Computed values

AlRbSbH (R3m, #160), neutral V_Rb center, 32-atom simulation cell, with respect to the elemental phases | r2SCAN meta-GGA | ΔE_f: 2.6 eV
Co6Ni3Cu (Amm2), (110) surface, 7.6 Å film | r2SCAN meta-GGA | mean nearest-neighbour distance: 2.390 angstrom | vertical distance between the film's topmost and bottommost nuclei: 6.987 angstrom | smallest interatomic separation: 2.329 angstrom